Calculated properties

Crystal  Case  Method  Remark  Zr IAO charge (ground state) [e]
amorphous ZrO2 on amorphous SiO2  Zr atom (bonded to 6 O at 1.94 to 2.55 Å; 2.8 Å from the defect's centre; 1.8 Å into the amorphous ZrO2 from the interface) at interstitial H (charge +1; 0.9 Å into the amorphous ZrO2 from the interface) in a stack  HSE06  one small model of the interface; includes a wider rearrangement of the stack  1.63